bismuth zinc vanadium oxide (BiZn2VO6) (P-1) by the Bethe-Salpeter equation for an X-ray absorption spectrum (on r²SCAN's bands) (remark: at one of O's 6 sites) → Bethe–Salpeter O 1s photoabsorption cross section at the lowest-energy peak 1.99 Mb